bare Co(0001), B atom (in B2H5; bonded to 4 H and B) of the adsorbed product of the step B2H6 → H* + B2H5* (B2H6 dissociates at its B-H bond), coverage 1.19 per nm² | r2SCAN+rVV10 (remark: the product may have lower forms) | shortest B–H bond: 1.19 Å | maximum B–H bond length: 1.32 Å | d_B-B: 1.77 Å | vertical distance above the highest heavy atom of the adsorbate-free surface: 3.3 Å